Computed values

| compound | symmetry | case | theory | result |
|---|---|---|---|---|
| Ni2TaAl3 | Cmmm | - | hybrid DFT (HSE06) | density of states within about 0.2 eV of the Fermi level 0.384 states/eV per atom; shear modulus (Hill average) 75.09 GPa; Young's modulus (Hill average) 195.0 GPa; Poisson's ratio (Hill average) 0.298; longitudinal speed of sound in a polycrystal 5.822 km/s; transverse speed of sound in a polycrystal 3.121 km/s |
| In2TlAl2Sb5 | Imm2 | at 1.5 GPa | rMS-RPBEl | volume 32.6 Å³ per atom |
| YZr4O9 | P1 | at 7.5 GPa | vdW-DF-C09 | density of states within about 0.4 eV of the Fermi level 0.286 states/eV per atom |
| ordered ZnSi0.5Ge0.5Se3 | R3 | +1.5% strain applied along the [0001] axis | HSE06+D3(BJ) | computed band gap 1.03 eV |